First-principles data

- tetragonal PdCu8 [I4/mmm]: HSE06 (remark: doubtful: it includes the strain energy of another functional's geometry) ΔH_f -0.06 eV per atom
- cubic TiCo2Ga [Fm-3m], Nb_Ti, 1/8 substitution: r²SCAN substitution energy 0.63 eV
- monoclinic HfZr3S3Se5 [Cm]: HSE06+D3(BJ) calculated maximum gap around the Fermi energy 1.130 eV, calculated energy separation between the highest filled and lowest empty states 1.130 eV
- rhombohedral scandium sesquisulfide [R-3], Zr_Sc (site 1 of 3), 1/12 substitution: r²SCAN+SOC total spin moment m_s of the cell 0.984 Bohr magnetons, maximum atom-resolved spin moment 0.350 Bohr magnetons, highest atom-resolved orbital moment m_L in absolute value 0.001 Bohr magnetons
- (11-20) rhombohedral In3AlN4 surface [R-3m], 8.0 Å slab: r²SCAN electron work function 4.51 eV
- (11-20) hexagonal Ta2CN surface [P-6m2], 4.5 Å slab: MS1 electron work function 4.08 eV
- Nb4Au [C2/m], (001) surface, 5.4 Å film: HSE06 density of electronic states g(E) within roughly 0.2 eV on either side of the Fermi level 0.716 states/eV per atom
- monoclinic Hf2SnSe6 [C2/m]: HSE06+D3(BJ) calculated maximum gap around the Fermi energy 0.799 eV, calculated energy separation between the highest filled and lowest empty states 0.799 eV
- monoclinic MgCd3Zn4O8 [Pm]: HSE06 calculated maximum gap around the Fermi energy 1.935 eV, calculated energy separation between the highest filled and lowest empty states 1.935 eV
- RuO2 [C2/m], (110) surface, 9.0 Å film: HSE03 electron work function 4.88 eV; vs lab value: RuO2 (tetragonal, P42/mnm): work function 5.2 eV
- monoclinic Cd5Zn2S7 [Cm], V_S× (site 4 of 7), 28-atom cell, chemical potentials of the pure elements: r²SCAN formation enthalpy 2.89 eV
- (11-20) rhombohedral LaAg2Zn surface [R-3m], 9.1 Å slab: PBEsol surface energy σ 1.02 J/m²